{"compound": "clean Ge(001)-2×1", "system": "reaction Si3H8(g) → Si3H7* + H* (dissociative adsorption) at the two atoms of one dimer (bare Ge and bare Ge), 2.56 nm² cell", "method": "transition-state theory on rev-vdW-DF2//r2SCAN+rVV10", "remark": "r2SCAN+rVV10 missed its lab check on barriers", "log10 of the rate of crossing the barrier in s⁻¹ (from the gas at 1 Torr, per free site, 300 °C)": 0.4, "log10 of the rate of crossing the barrier in s⁻¹ (from the gas at 1 Torr, per free site, 400 °C)": 0.3, "log10 of the rate of crossing the barrier in s⁻¹ (from the gas at 1 Torr, per free site, 500 °C)": 0.3, "log10 of the rate constant of crossing the barrier in s⁻¹ (from the adsorbed state, 300 °C)": 7.6, "log10 of the rate constant of crossing the barrier in s⁻¹ (from the adsorbed state, 400 °C)": 8.3, "log10 of the rate constant of crossing the barrier in s⁻¹ (from the adsorbed state, 500 °C)": 8.8}